{"compound": "orthorhombic Zr3InB4", "space_group": "No. 47", "method": "LDA", "density of electronic states g(E) within roughly 0.2 eV on either side of the Fermi level [states/eV per atom]": 0.333}
{"compound": "triclinic SiGeO4", "space_group": "No. 1", "system": "biaxial ε∥ = +1%, (100) plane", "method": "rigid-ion Morse (force field)", "remark": "doubtful", "energy difference ΔE with respect to the unstrained lattice [meV/atom]": 1.181, "mean in-plane stress σ∥ (positive = tensile) [GPa]": 1.428}
{"compound": "tetragonal Ru2CuAl", "space_group": "No. 123", "method": "PBEsol", "mean atomic volume [A^3/atom]": 12.8}
{"compound": "orthorhombic ZrIr2In", "space_group": "No. 47", "method": "LDA", "mean atomic volume [A^3/atom]": 16.7}
{"compound": "cubic Y4O", "space_group": "No. 221", "method": "PBEsol", "density of electronic states g(E) within roughly 0.4 eV on either side of the Fermi level [states/eV per atom]": 1.101, "Hill shear modulus [GPa]": 27.05, "polycrystalline Young's modulus (Hill) [GPa]": 71.44, "C11 [GPa]": 79.88, "C12 [GPa]": 59.59, "C44 [GPa]": 50.86}
{"compound": "In5As2Sb3", "space_group": "R3m", "system": "+1.5% biaxial strain in the (11-20) plane, other dimensions held", "method": "r²SCAN0", "computed E_gap [eV]": 0.36, "experiment": "unstrained InAs0.4Sb0.6 (alloy, F-43m): optical gap 0.1 eV (298 K, approximate composition of gap minimum; may be raised by Moss-Burstein shift, optical absorption)"}
{"compound": "trigonal MgZn2O3", "space_group": "No. 156", "method": "rSCAN", "remark": "doubtful", "hole effective mass mh* harmonically averaged over directions [m_e]": 0.759}
{"compound": "CdInNO", "space_group": "Pmc21", "method": "PBEsol", "mean atomic volume [A^3/atom]": 16.0}
{"compound": "NiSnF6", "space_group": "R-3", "system": "-1% uniaxial strain along [0001]", "method": "MACE-MPA-0 (machine-learned potential)", "lowest optical-branch frequency at the BZ center (negative for an imaginary mode) [cm-1]": 117.9}
{"compound": "Y6MoO12", "space_group": "R-3", "system": "+3% shear strain between [11-20] and [1-100]", "method": "r2SCAN", "ε(0)": 28.3}
{"compound": "monoclinic BaSrN6Cl2", "space_group": "No. 6", "method": "PBEsol", "ε(0)": 8.6}
{"compound": "NaICl2", "space_group": "R-3m", "method": "PBEsol", "effective mass of electrons [m_e]": 0.85}
{"compound": "hexagonal SrCdOTe", "space_group": "No. 186", "method": "PBEsol", "effective mass of electrons [m_e]": 0.17}
{"compound": "tetragonal Ta2NbMo3", "space_group": "No. 123", "method": "PBEsol", "(ρλ)_ab [10⁻¹⁶ Ω m²]": 6.612, "(ρλ)_c [10⁻¹⁶ Ω m²]": 7.404, "Hill-averaged Poisson ratio": 0.334, "speed of sound (longitudinal, polycrystalline) [km s⁻¹]": 5.373, "transverse wave speed cT in a polycrystalline solid [km s⁻¹]": 2.681, "Debye temperature from elastic wave velocities [K]": 353.2}
{"compound": "orthorhombic MgTe", "space_group": "No. 59", "method": "HSE06", "computed E_gap [eV]": 3.20, "experiment": "MgTe (phase not stated): band gap 3.6 eV"}
{"compound": "rhombohedral Sc3Ga2Al2N7", "space_group": "No. 166", "method": "r2SCAN", "computed E_gap [eV]": 0.83}
{"compound": "rhombohedral Cu2YBiO6", "space_group": "No. 146", "method": "PBEsol", "remark": "without LO-TO splitting", "highest Γ-point phonon frequency [cm-1]": 559}
{"compound": "orthorhombic GeSi4C", "space_group": "No. 44", "system": "in the unit cell of SnSi4C", "method": "PBEsol", "density of electronic states g(E) within roughly 0.2 eV on either side of the Fermi level [states/eV per atom]": 0.137}
{"compound": "monoclinic InGaS2", "space_group": "No. 11", "system": "+2.4% equibiaxial strain in (010), other strain components zero", "method": "r2SCAN", "lowest optical-branch frequency at the BZ center (negative for an imaginary mode) [cm-1]": 35.88}
{"compound": "trigonal In6NP4As", "space_group": "No. 156", "system": "at 1 gigapascals", "method": "r2SCAN", "volume change [%]": -1.365}
{"compound": "hexagonal SrAgSn", "space_group": "No. 194", "method": "optB86b-vdW", "mean atomic volume [A^3/atom]": 27.1}
{"compound": "tetragonal PtCu2Zn3", "space_group": "No. 123", "method": "PET-MAD-S 1.6 (machine-learned potential)", "bulk elastic modulus [GPa]": 126}
{"compound": "rhombohedral Rb4SSe", "space_group": "No. 166", "method": "PBEsol", "remark": "doubtful", "hole effective mass mh* harmonically averaged over directions [m_e]": 2.622}
{"compound": "tetragonal Ti2N2O", "space_group": "No. 139", "method": "OFR2", "remark": "doubtful", "effective mass of electrons [m_e]": 0.28}